When a (001)-oriented Pt₃Au surface in C2/c (9.1 Å film) is calculated with DFT (PBE), the work function is 5.68 eV.
When Co substituting for Si (site 4 of 6) in SiGe in Cm (16.7% Co) is calculated with DFT (PBE), the computed highest occupied to lowest unoccupied eigenvalue gap is 0.000 eV.